Simulation summary

formula	symmetry	case	theory	remark	result
YCo3Cu2	P6/mmm	neutral Y vacancy, 36-atom cell	r2SCAN meta-GGA	-	D(E) averaged from about 0.4 eV below to about 0.4 eV above EF 0.645 states/eV per atom; spin polarization ratio near the Fermi energy -42.66 %; net spin magnetic moment per cell 27.36 μ_B; highest spin moment of any atom 1.806 μ_B
HKRb2Te	P4/mmm, No. 123	neutral hydrogen vacancy defect, supercell of 40 atoms	DD-RSH-CAM	doubtful	computed largest eigenvalue gap in the neighborhood of the Fermi level 2.109 eV
C2N2Ti5V3	Cm, No. 8	(010) surface, 10.2 Å slab	DFT (PBEsol)	-	D(E) averaged from about 0.2 eV below to about 0.2 eV above EF 0.712 states/eV per atom; spin polarization ratio near the Fermi energy 1.36 %
Mo4Rh5Zn	P4/mmm, No. 123	(101) surface, 10.8 Å slab	r2SCAN meta-GGA	-	average nearest-neighbor distance ⟨dNN⟩ 2.607 Å; z_max − z_min of the slab's atomic positions 10.26 Å; closest atom–atom distance 2.484 Å
Co2LaY	Amm2, No. 38	(010) surface, 4.0 Å slab	PBEsol+DMFT	-	largest long-lived d-shell local moment in the paramagnetic state 0.978 μ_B; largest instantaneous d-electron local moment 1.618 μ_B; effective mass enhancement 2.400
Al3Ni2Pt	P-3m1, No. 164	-	r2SCAN meta-GGA	-	ΔEf -0.79 eV atom⁻¹
BaSe4SrTi	P21/m, No. 11	niobium-on-titanium substitution, 1 of 4 replaced	BLYP	doubtful: it includes the strain energy of another functional's geometry	ΔE_sub 1.88 eV
Pb3Se4Sn2Te	Cm, No. 8	-	r2SCAN meta-GGA	doubtful: the cell's symmetry or starting geometry may have kept it from a lower structure	unit-cell parameter a 7.557 Å; b lattice parameter 4.372 Å; unit-cell parameter c 18.11 Å
Al3Au4	I4/mmm, No. 139	(110) surface, 7.3 Å slab	r2SCAN meta-GGA	-	work function φ 4.70 eV
Al2Ni5Pt	I4/mmm, No. 139	-	r2SCAN meta-GGA	-	volume 11.7 Å^3/atom
CdRb2SnTe4	I-42m, No. 121	neutral cadmium vacancy defect, supercell of 32 atoms	r2SCAN+rVV10	-	computed largest eigenvalue gap in the neighborhood of the Fermi level 1.172 eV; computed E_LUMO − E_HOMO 0.000 eV
Ge7Sn	Pm, No. 6	-	r2SCAN+rVV10	-	D(E) averaged from about 0.4 eV below to about 0.4 eV above EF 0.044 states/eV per atom
BrCdSbSr	R-3m, No. 166	selenium-on-antimony substitution, 1 of 8 replaced	DFT-LDA	doubtful: it includes the strain energy of another functional's geometry	ΔE_sub -0.45 eV
Mg2AgPd3Al4	P1	-	r2SCAN meta-GGA	-	volume 16.4 Å^3/atom
nickel phosphorus triselenide	R-3, No. 148	-	optB88-vdW	not the ground state	net spin moment 0.33 Bohr magnetons per atom
Ga5InN6	C2, No. 5	-	HSE06 hybrid DFT	-	volume 12.0 Å^3/atom
layered LiRhO2	R-3m	(11-20) surface, 9.1 Å film	r2SCAN meta-GGA	-	VBM depth below vacuum 4.39 eV
Ir3Co	Imm2	-	HSE12s	-	net spin moment 0.74 Bohr magnetons per atom
Pd2Ag7	P-31m	-	DFT (PBEsol)	-	Hill-averaged shear modulus GH 40.02 GPa; polycrystalline Young's modulus (Hill) 109.3 GPa; elastic stiffness coefficient c11 206.2 GPa; elastic stiffness coefficient c12 108.7 GPa; elastic stiffness coefficient c13 93.29 GPa; elastic stiffness coefficient c33 220.0 GPa
niobium diarsenide	C2/m, No. 12	manganese-on-niobium substitution, 1 of 16 replaced	r2SCAN meta-GGA	-	ΔE_sub 1.99 eV
N2TaZr3	Cmcm, No. 63	-	r2SCAN meta-GGA	-	unit-cell parameter a 7.681 Å; b lattice parameter 7.393 Å; unit-cell parameter c 6.488 Å; volumetric mass density 8.702 g/cc; average nearest-neighbor distance ⟨dNN⟩ 2.200 Å; closest atom–atom distance 2.135 Å
Ca2Pt3Si4Ti	P-4m2, No. 115	neutral interstitial silicon, 30-atom supercell, elemental reference states	SevenNet-0 (machine-learned potential)	-	formation energy E_f 0.78 eV
Au3Bi3In4	P3m1, No. 156	zinc-on-gold substitution (next to 3 Au and 4 In), 1 of 9 replaced	r2SCAN+D3(BJ)-ATM	-	ΔE_sub 0.21 eV
Ta2Ti3C5	Immm	-	MS0	-	D(E) averaged from about 0.2 eV below to about 0.2 eV above EF 0.263 states/eV per atom